Calculations on Hf<sub>2</sub>Co<sub>3</sub>Al (P6<sub>3</sub>/mmc, No. 194) with r²SCAN yield an atomic volume of 13.9 Å³/atom.
Calculations on Mn<sub>3</sub>Co<sub>4</sub>Ga (I4/mmm, No. 139) with PBEsol yield an atomic volume of 11.1 Å³/atom.